Simulation summary

Crystal; Symmetry; System; Theory; Result
Ag3Sb; Pmm2; Zn substituting for Ag (site 3 of 3), 1 in 24; DFT (LDA); "mean distance from the doped site to its 12 nearest neighbours 2.938 Å; change in volume per atom -0.192 %"
ScBiAl2O6; R3; -; MACE-MPA-0 (machine-learned potential); energy of formation -2.8 eV/atom